Calculated properties

With r²SCAN+rVV10, we obtain for the reaction Si-N + NH3 → Si-NH2 + H-N of one molecule with one Si-N bond in Si<sub>52</sub>N<sub>56</sub>H<sub>16</sub> supercell representing Si-rich amorphous SiN:H with 13 at% H (at one 1.75 Å bond picked for a low transition state, with the attacked Si bonded to 3 N and 1 Si, and the leaving N to 1 H and 2 Si at angles of 109° and 123° to the bond) (remark: the glass is a bond-switching model; the attacked bond doesn't fully break) a calculated transition-state band gap at Γ of 2.51 eV and a calculated cell bandgap at the Γ point after the reaction of 2.48 eV.